{"formula": "IO12Sr5V3", "sg": "P63/m", "xc": "HSE06", "theoretical band-gap energy [eV]": 3.69}
{"formula": "Ge4O17Rb8Zn4", "sg": "P21", "xc": "HSE06", "theoretical band-gap energy [eV]": 4.44}
{"formula": "N3Nb2Ta", "sg": "P-6m2", "xc": "r2SCAN", "theoretical band-gap energy [eV]": 0.00}
{"formula": "C8Hf9Hg5", "sg": "C2/m", "xc": "r2SCAN", "ρ_calc [g/cc]": 12.98, "energy relative to competing phases [meV per atom]": 12, "cohesive energy (E_coh) [eV atom⁻¹]": 6.29, "DOS at the Fermi level [per eV per atom]": 0.29}
{"formula": "MoO28Si8Y7", "sg": "P1", "case": "(-111) surface", "xc": "r2SCAN", "γ_surf [J/m2]": 1.22}
{"formula": "FeLa2NaO6", "sg": "P21/c", "xc": "HSE06", "theoretical band-gap energy [eV]": 2.80}
{"formula": "AlCa2Ir2", "sg": "C2/c", "xc": "r2SCAN", "total magnetic moment per atom [μ_B/atom]": 0.00}
{"formula": "CsSe3Ta", "sg": "Cmc21", "xc": "an optimally tuned hybrid (PBE-based)", "short-range HFX fraction α_SR (tuned) [%]": 25.5, "second central moment of the Wannier function used in the tuning procedure [Å²]": 2.98}
{"formula": "Ir3Os3Re", "sg": "Pbcm", "xc": "r2SCAN", "total magnetic moment per atom [μ_B/atom]": 0.00}
{"formula": "GaMnN2", "sg": "Pna21", "case": "(001) surface", "xc": "r2SCAN", "γ_surf [J/m2]": 1.27}
{"formula": "thallium(I) triiodide", "sg": "Cmcm", "case": "(010) surface, against: TiO2", "xc": "band alignment (HSE06, as a correction to r2SCAN+rVV10)", "electron barrier height Φ_e from rutile-phase TiO2 at the lowest-energy face calculated with HSE06 [eV]": -0.29, "VBO relative to rutile TiO2 (HSE06, positive for a VBM below that of the rutile) [eV]": -1.75, "limiting carrier injection barrier from rutile TiO2 (HSE06) [eV]": -1.75}
{"formula": "Mg15PbTe16", "sg": "P-4m2", "xc": "r2SCAN", "G [GPa]": 10, "E-modulus [GPa]": 28}
{"formula": "BaSrO2", "sg": "R-3m", "xc": "r2SCAN+rVV10", "volume per atom [Å³ per atom]": 18.9}
{"formula": "B2 AlIr", "measured": "density = 13.709 g/cm³ (X-ray)", "xc": "r2SCAN", "ρ_calc [g/cc]": 13.60, "energy relative to competing phases [meV per atom]": -131, "cohesive energy (E_coh) [eV atom⁻¹]": 6.39, "DOS at the Fermi level [per eV per atom]": 0.18}
{"formula": "scheelite-type zirconium germanate", "xc": "r2SCAN", "electronic dielectric permittivity ε_el (r2SCAN meta-GGA)": 4.53}
{"formula": "Tb6IrI10", "sg": "P-1", "xc": "r2SCAN+rVV10", "remark": "4f moments left out; the magnetic order is undecided", "total magnetic moment per atom [μ_B/atom]": 0.06}